Simulation summary

1T-PtSe2 (space group P-3m1) was studied in LDA (remark: without LO-TO splitting), where its maximum zone-center phonon frequency (no LO-TO splitting) equals 222 cm⁻¹.